Computed values

crystal	space group	theory	result
C6H6Li2O6	C2/m	r2SCAN+rVV10	u_rms(C) along a at 298 K 0.099 Å; r.m.s. amplitude of vibration of carbon parallel to the b axis at 298 K 0.134 Å; C c-axis RMS displacement at 298 K 0.091 Å; u_rms(O) along a at 298 K 0.114 Å; r.m.s. amplitude of vibration of oxygen parallel to the b axis at 298 K 0.158 Å; O c-axis RMS displacement at 298 K 0.119 Å
GdAl3(BO3)4	R32	r2SCAN meta-GGA	Gd c-axis RMS displacement at 298 K 0.071 Å; 298 K rms displacement ⟨u_⊥c²⟩^(1/2) of gadolinium atoms 0.072 Å; Al c-axis RMS displacement at 298 K 0.061 Å; 298 K rms displacement ⟨u_⊥c²⟩^(1/2) of aluminum atoms 0.058 Å; B c-axis RMS displacement at 298 K 0.071 Å; 298 K rms displacement ⟨u_⊥c²⟩^(1/2) of boron atoms 0.059 Å
NaBa2AgO4	P4/mmm	r2SCAN meta-GGA	Na c-axis RMS displacement at 298 K 0.136 Å; 298 K rms displacement ⟨u_⊥c²⟩^(1/2) of sodium atoms 0.089 Å; Ag c-axis RMS displacement at 298 K 0.085 Å; 298 K rms displacement ⟨u_⊥c²⟩^(1/2) of silver atoms 0.064 Å; Ba c-axis RMS displacement at 298 K 0.086 Å; 298 K rms displacement ⟨u_⊥c²⟩^(1/2) of barium atoms 0.085 Å
K2Mn(SeO4)2·2H2O	P-1	r2SCAN+U	u_rms(K) along a at 298 K 0.172 Å; r.m.s. amplitude of vibration of potassium parallel to the b axis at 298 K 0.131 Å; K c-axis RMS displacement at 298 K 0.158 Å; u_rms(Mn) along a at 298 K 0.103 Å; r.m.s. amplitude of vibration of manganese parallel to the b axis at 298 K 0.118 Å; Mn c-axis RMS displacement at 298 K 0.118 Å
Na2Ti3O7	P2_1/m	r2SCAN meta-GGA	u_rms(O) along a at 298 K 0.087 Å; r.m.s. amplitude of vibration of oxygen parallel to the b axis at 298 K 0.096 Å; O c-axis RMS displacement at 298 K 0.088 Å
CaLaNS	R3m	r2SCAN meta-GGA	Ca c-axis RMS displacement at 298 K 0.083 Å; 298 K rms displacement ⟨u_⊥c²⟩^(1/2) of calcium atoms 0.101 Å; La c-axis RMS displacement at 298 K 0.078 Å; 298 K rms displacement ⟨u_⊥c²⟩^(1/2) of lanthanum atoms 0.073 Å; N c-axis RMS displacement at 298 K 0.094 Å; 298 K rms displacement ⟨u_⊥c²⟩^(1/2) of nitrogen atoms 0.098 Å
Eu3(BO3)2	C2/c	r2SCAN meta-GGA	u_rms(Eu) along a at 298 K 0.088 Å; r.m.s. amplitude of vibration of europium parallel to the b axis at 298 K 0.079 Å; Eu c-axis RMS displacement at 298 K 0.090 Å; u_rms(B) along a at 298 K 0.088 Å; r.m.s. amplitude of vibration of boron parallel to the b axis at 298 K 0.076 Å; B c-axis RMS displacement at 298 K 0.093 Å
Ca2RuO4	Pbca	r2SCAN meta-GGA	u_rms(Ca) along a at 298 K 0.094 Å; r.m.s. amplitude of vibration of calcium parallel to the b axis at 298 K 0.087 Å; Ca c-axis RMS displacement at 298 K 0.072 Å; u_rms(Ru) along a at 298 K 0.064 Å; r.m.s. amplitude of vibration of ruthenium parallel to the b axis at 298 K 0.061 Å; Ru c-axis RMS displacement at 298 K 0.063 Å
Al2GeO4F2	Pnma	r2SCAN meta-GGA	u_rms(O) along a at 298 K 0.067 Å; r.m.s. amplitude of vibration of oxygen parallel to the b axis at 298 K 0.063 Å; O c-axis RMS displacement at 298 K 0.070 Å; u_rms(F) along a at 298 K 0.082 Å; r.m.s. amplitude of vibration of fluorine parallel to the b axis at 298 K 0.080 Å; F c-axis RMS displacement at 298 K 0.080 Å
Pd2O2F3	C2/c	r2SCAN meta-GGA	u_rms(Pd) along a at 298 K 0.070 Å; r.m.s. amplitude of vibration of palladium parallel to the b axis at 298 K 0.071 Å; Pd c-axis RMS displacement at 298 K 0.068 Å; u_rms(O) along a at 298 K 0.085 Å; r.m.s. amplitude of vibration of oxygen parallel to the b axis at 298 K 0.088 Å; O c-axis RMS displacement at 298 K 0.085 Å
Ca(ClO2)2	Ccce	r2SCAN+rVV10	u_rms(O) along a at 298 K 0.102 Å; r.m.s. amplitude of vibration of oxygen parallel to the b axis at 298 K 0.135 Å; O c-axis RMS displacement at 298 K 0.104 Å
KSrVO4	P212121	r2SCAN meta-GGA	u_rms(V) along a at 298 K 0.077 Å; r.m.s. amplitude of vibration of vanadium parallel to the b axis at 298 K 0.079 Å; V c-axis RMS displacement at 298 K 0.077 Å; u_rms(O) along a at 298 K 0.115 Å; r.m.s. amplitude of vibration of oxygen parallel to the b axis at 298 K 0.112 Å; O c-axis RMS displacement at 298 K 0.114 Å
BaP	P-62m	r2SCAN+rVV10	Ba c-axis RMS displacement at 298 K 0.109 Å; 298 K rms displacement ⟨u_⊥c²⟩^(1/2) of barium atoms 0.107 Å; P c-axis RMS displacement at 298 K 0.104 Å; 298 K rms displacement ⟨u_⊥c²⟩^(1/2) of phosphorus atoms 0.119 Å
GaAl(PO4)2	C2	r2SCAN meta-GGA	u_rms(P) along a at 298 K 0.092 Å; r.m.s. amplitude of vibration of phosphorus parallel to the b axis at 298 K 0.097 Å; P c-axis RMS displacement at 298 K 0.095 Å; u_rms(O) along a at 298 K 0.138 Å; r.m.s. amplitude of vibration of oxygen parallel to the b axis at 298 K 0.138 Å; O c-axis RMS displacement at 298 K 0.122 Å
ordered Mg0.25Hg0.5Cd0.25Te	I-42m	r2SCAN+rVV10	Te c-axis RMS displacement at 298 K 0.140 Å; 298 K rms displacement ⟨u_⊥c²⟩^(1/2) of tellurium atoms 0.146 Å
MgInGaSe4	I-4	r2SCAN+rVV10	Mg c-axis RMS displacement at 298 K 0.131 Å; 298 K rms displacement ⟨u_⊥c²⟩^(1/2) of magnesium atoms 0.118 Å; In c-axis RMS displacement at 298 K 0.106 Å; 298 K rms displacement ⟨u_⊥c²⟩^(1/2) of indium atoms 0.120 Å; Ga c-axis RMS displacement at 298 K 0.108 Å; 298 K rms displacement ⟨u_⊥c²⟩^(1/2) of gallium atoms 0.107 Å
K2ZnTe2	Ibam	r2SCAN+rVV10	u_rms(Te) along a at 298 K 0.148 Å; r.m.s. amplitude of vibration of tellurium parallel to the b axis at 298 K 0.143 Å; Te c-axis RMS displacement at 298 K 0.131 Å
Sr3TiV2O9	C2	r2SCAN+U	u_rms(Sr) along a at 298 K 0.079 Å; r.m.s. amplitude of vibration of strontium parallel to the b axis at 298 K 0.079 Å; Sr c-axis RMS displacement at 298 K 0.079 Å; u_rms(Ti) along a at 298 K 0.059 Å; r.m.s. amplitude of vibration of titanium parallel to the b axis at 298 K 0.058 Å; Ti c-axis RMS displacement at 298 K 0.059 Å
Ag(C4H4N2)(NO2)	C2/c	r2SCAN+rVV10	u_rms(O) along a at 298 K 0.216 Å; r.m.s. amplitude of vibration of oxygen parallel to the b axis at 298 K 0.213 Å; O c-axis RMS displacement at 298 K 0.216 Å; u_rms(N) along a at 298 K 0.179 Å; r.m.s. amplitude of vibration of nitrogen parallel to the b axis at 298 K 0.154 Å; N c-axis RMS displacement at 298 K 0.181 Å
LaPtO3	Pbcm	r2SCAN meta-GGA	u_rms(O) along a at 298 K 0.100 Å; r.m.s. amplitude of vibration of oxygen parallel to the b axis at 298 K 0.092 Å; O c-axis RMS displacement at 298 K 0.080 Å
cerussite (PbCO3)	Pnma	r2SCAN meta-GGA	u_rms(O) along a at 298 K 0.146 Å; r.m.s. amplitude of vibration of oxygen parallel to the b axis at 298 K 0.128 Å; O c-axis RMS displacement at 298 K 0.132 Å
Ba2InO3F	P4/nmm	r2SCAN meta-GGA	F c-axis RMS displacement at 298 K 0.117 Å; 298 K rms displacement ⟨u_⊥c²⟩^(1/2) of fluorine atoms 0.181 Å
Ti3W(PO4)6	R3	r2SCAN meta-GGA	O c-axis RMS displacement at 298 K 0.118 Å; 298 K rms displacement ⟨u_⊥c²⟩^(1/2) of oxygen atoms 0.113 Å
PdPtTeO6	P-31c	r2SCAN meta-GGA	Pd c-axis RMS displacement at 298 K 0.069 Å; 298 K rms displacement ⟨u_⊥c²⟩^(1/2) of palladium atoms 0.064 Å; Pt c-axis RMS displacement at 298 K 0.064 Å; 298 K rms displacement ⟨u_⊥c²⟩^(1/2) of platinum atoms 0.049 Å; Te c-axis RMS displacement at 298 K 0.065 Å; 298 K rms displacement ⟨u_⊥c²⟩^(1/2) of tellurium atoms 0.051 Å